crystal, space group, system, functional, remark, electron effective mass m* [mₑ]
As2SO2, C2, ε_biax = +4.5% in the (001) plane, DFT (LDA), -, 0.81
hafnium sulfide HfS3, P21/m, +3% strain applied along the [100] axis, DFT (LDA), -, 0.57
strontium scandium oxide Sr2Sc2O5, P4/mmm, -2% strain applied along the [100] axis, DFT-PBEsol, -, 0.74
MgGe3S2Se2, R-3m, -, hybrid DFT (HSE06), doubtful, 0.27
C3H5N9, P-1, ε_biax = -3% in the (001) plane, r2SCAN+D3(BJ), -, 2.27
AgLiWO4, C2, C2 order, EV93, -, 3.28
Rb4F3Br, Pmmm, -, DFT (LDA), -, 0.44
zirconium sulfide ZrS3, Cmcm, +1.5% axial strain along [001] at fixed cross-section, DFT (LDA), -, 0.73
CsCdP3O6, R3, -, DFT-PBEsol, -, 0.89
potassium oxide KO, Cmce, +1.5% axial strain along [100] at fixed cross-section, DFT (LDA), -, 0.95
lead strontium titanium oxide PbSrTi2O6, P4/mmm, -, DFT (r2SCAN), doubtful, 0.67
H2CdF4, C2/m, at 7.5 GPa, DFT-PBEsol, -, 0.47
SrPbHgO2Cl2, Cm, -, AM05, -, 0.69
C14H10In2Cl4O4, P-1, -, r2SCAN+D3(BJ), doubtful, 3.73
AtBr2Cl, Cmc21, -, HISS+SOC, -, 0.84
C13H10N4O5, C2, under 0.5 GPa, r2SCAN+D3(BJ)-ATM, doubtful, 3.58
ScB6As7, R3, -, GFN1-xTB (tight binding), doubtful, 3.81
GaAl4Sb2As3, I-4m2, -, SG4, -, 0.14
Mg2SnSiN4, Aem2, -, DFT (r2SCAN), -, 0.27
MgK2SiTeSe3, Cm, -, DFT (r2SCAN), -, 0.53
barium platinum oxide BaPtO3, P63/mmc, -, WC, -, 0.90
aluminum scandium gallium nitride Al2Sc3Ga2N7, I4mm, -, DFT-PBEsol, doubtful: the gap is so narrow that the bands may be inverted, 0.19
Ag3ClI2, Imm2, -, DFT (r2SCAN), -, 0.23
Fr2KAlCl6, Fm-3m, -, AK13, -, 1.12